Simulation summary

r2SCAN run on a-InGaO (In:Ga = 1:5), O atom (neighbours Ga at 1.85 Å (which has 3 O), Ga at 1.93 Å (5 O), Ga at 2.04 Å (6 O); 3.45 Å from the defect) at interstitial H (charge 0; as a hydroxyl; nearest metals Ga at 2.1 Å, Ga at 2.4 Å, In at 2.7 Å, Ga at 2.7 Å and Ga at 3.3 Å) (remark: not checked against measurements; a learned potential made the glass; this form is never the stable one in HSE06) finished: isotropic ¹⁷O hyperfine coupling = -51.2 MHz, principal ¹⁷O hyperfine value (smallest in size) = -39.0 MHz, principal ¹⁷O hyperfine value (middle in size) = -39.5 MHz, principal ¹⁷O hyperfine value (largest in size) = -75.2 MHz
r2SCAN run on polar orthorhombic (Pca21) Hf0.5Zr0.5O2 with Y on 3.12% of the cation sites, Sc on 3.12% of the cation sites and compensating vacancies on 1.56% of the O sites, stress-free, one quasi-random Hf15Zr15YScO63 cell, single domain, axis 1 the long one and 3 along the polarization as counted from fluorite (remark: not checked against measurements) finished: elastic constant C44 = 85 GPa, elastic constant C55 = 80 GPa, elastic constant C66 = 116 GPa
rev-vdW-DF2 run on Mo(C2H4)Br3 adsorbed on Mo(110) (remark: this method missed its lab check; some starts fell apart, so it may be short-lived) finished: formation energy (against Mo(s), HBr(g), CH4(g) and H2(g)) = -4.55 eV
LAK on r2SCAN geometries run on amorphous phase of In-Ga-Zn-O with 1:3:6 cation stoichiometry, Zn atom (bonded to 3 O; to 4 O without the defect; 2.37 Å from the defect) at an O vacancy (charge +2; the missing O was bonded to 1 Ga and 3 Zn; nearest metals Ga at 2.1 Å, Zn at 2.4 Å, Zn at 2.4 Å, Zn at 2.6 Å and Zn at 2.9 Å) (remark: such values missed their lab check; a learned potential made the glass; includes a lasting rearrangement of the glass) finished: quadrupole coupling C_Q of ⁶⁷Zn = 57.3 MHz
B2GP-PLYP-D3(BJ)//ωB97X-D3(BJ) run on gas-phase ion-pair formation e⁻ + Se(iPr)2 → Se(iPr)⁻ + iPr⁺ + e⁻ (remark: not checked against measurements) finished: thermochemical threshold energy at 0 K = 8.02 eV
r2SCAN + harmonic transition-state theory run on near-interfacial In DB backed by one O and two As in the HfO2/InAs(001) heterostructure (In-terminated substrate), 0.3 Å into the InAs from interface 1, the upper cation-terminated (001) face of InAs against HfO2, total charge 0, reaction: In• + H2 → In-H + H (remark: one path at one site in one model; the released atom ends up bonded, not free; an end point may not be fully relaxed; the path dips below its end; only H's modes are counted; no tunnelling; not checked against measurements) finished: kinetic isotope effect on the reverse rate, hydrogen over deuterium (at 125 °C) = 2.0, kinetic isotope effect on the reverse rate, hydrogen over deuterium (at 400 °C) = 1.6
LC-ωPBE-D3(BJ)/SMD//B3LYP-D4 run on the aqueous cleavage of the Si-O bond of Si(CH3)2(OH)-OSi(OH)3 (a cluster model of a low-k organosilicate) by OH⁻, 3 further explicit waters, etchant at 1 mol/L, associative path (remark: this method missed its lab check; the change with temperature is unreliable) finished: log10 of the Eyring rate per bond in s⁻¹ (80 °C, 1 mol/L of etchant) = 0.4
harmonic transition-state theory on r2SCAN+rVV10//rev-vdW-DF2 run on Ti(HI)(NH)I2* → Ti(NH)I2* + HI* on N/Ti-terminated TiN(100) (remark: the same calculation in rev-vdW-DF2 missed its lab check on barriers) finished: log10 of the forward rate constant in s⁻¹ (200 °C) = 11.9, log10 of the forward rate constant in s⁻¹ (300 °C) = 12.0, log10 of the forward rate constant in s⁻¹ (400 °C) = 12.1, log10 of the backward rate constant in s⁻¹ (300 °C, per site at unit coverages) = 12.2
r2SCAN-D4//ωB97X-D3(BJ) run on gaseous Mo(NtBu)(NMe2)2⁻, doublet, anion of: (tert-butylimido)bis(dimethylamido)molybdenum finished: electronic energy of the quartet relative to the doublet = 0.26 eV
HSE06 + Boltzmann transport with a constant mean free path run on Chevrel-phase YMo6S8, geometry optimized at the r²SCAN level (remark: the same calculation in r2SCAN missed its lab check; so anisotropic that a polycrystal's value can lie far from the mean) finished: apparent carrier density from the size of the mean Hall coefficient at 295 K = 0.369 ×10²² cm⁻³, Hall mobility at 295 K per nm of mean free path = 3.54 cm²/(V s)
HSE06 ΔSCF on r2SCAN geometries run on amorphous Ga-Zn oxide (Ga:Zn = 1:1), O atom (of a hydroxyl; neighbours Ga at 1.90 Å (which has 3 O), Zn at 1.96 Å (4 O); H at 1.008 Å; 1.01 Å from the defect) at interstitial H (charge -1; as a hydroxyl; nearest metals Ga at 2.2 Å, Ga at 2.4 Å, Zn at 2.4 Å, Zn at 2.6 Å and Zn at 2.7 Å) (remark: a learned potential made the glass; metals trap two of the electrons, and in HSE06 such forms are almost never as stable as charge +1; includes a lasting rearrangement of the glass; without the cell's charged background, about 0.2 eV higher per unit of positive charge) finished: core-level O 1s binding-energy shift (relative to its element's mean in the defect-free film) = 0.38 eV
r2SCAN+rVV10 run on SF4 adsorbed on Si(100)-(2×1), with one OH and one H on each dimer, and every OH on the same side of the row, coverage 0.85 per nm², reacted: split into SF2 (unbound) and 2 × F (on Si), 2 S-F bonds opened (remark: not checked against measurements; other products may be lower) finished: reactive adsorption energy from the gas (negative if exothermic) = -2.28 eV